With CCSD(T) with measured sublimation enthalpies, we obtain for the reaction Ru(cod)(CO)3(g) + 19 N2O(g) → Ru(s) + 11 CO2(g) + 6 H2(g) + 19 N2(g) (cod: 1,5-cyclooctadiene) a reaction enthalpy at 298 K of -57.61 eV. Calculations on the overall reaction MoI₄(g) + 4 SiH(CH₃)₃(g) → Mo(s) + 4 SiI(CH₃)₃(g) + 2 H₂(g) with CCSD(T) with measured sublimation enthalpies yield a reaction enthalpy at 298 K of -3.55 eV. With ωB97M-V with measured sublimation enthalpies and rev-vdW-DF2's formation energy of the solid, we obtain for the reaction 3 RhCl(PF3)2(g) + 11/2 SiH3N(CH3)2(g) → Rh3Si4(s) + 6 PF3(g) + 11/2 CH3NCH2(g) + 3/2 SiCl2(g) + 11 H2(g) (remark: this method missed its lab check) a reaction enthalpy at 298 K of 0.21 eV. Calculations on the reaction IrH(PF3)4(g) + 9/4 O2(g) → Ir(s) + 4 POF3(g) + 1/2 H2O(g) with ωB97M-V with measured sublimation enthalpies (remark: this method missed its lab check) yield a reaction enthalpy at 298 K of -10.41 eV. With CCSD(T) with measured sublimation enthalpies, we obtain for the reaction Rh(CH2CHCH2)3(g) + 9 (CH3)2NNH2(g) → Rh(s) + 9 CH3NCH2(g) + 9 HCN(g) + 33/2 H2(g) a reaction enthalpy at 298 K of 9.48 eV. Calculations on the reaction IrH(PF3)4(g) + 10 Al(CH3)2Cl(g) + 13 H2(g) → IrAl(s) + 5 Al(CH3)Cl2(g) + 4 AlF3(g) + 15 CH4(g) + 4 PH3(g) with ωB97M-V with measured sublimation enthalpies and rev-vdW-DF2's formation energy of the solid (remark: this method missed its lab check) yield a reaction enthalpy at 298 K of -16.22 eV. With CCSD(T) with measured sublimation enthalpies and rev-vdW-DF2's formation energy of the solid, we obtain for the reaction 2 NiCp2(g) + Si3H8(g) → Ni2Si(s) + 2 cyclo[CH(SiH3)CHCHCHCH](g) + 2 CpH(g) a reaction enthalpy at 298 K of -2.46 eV.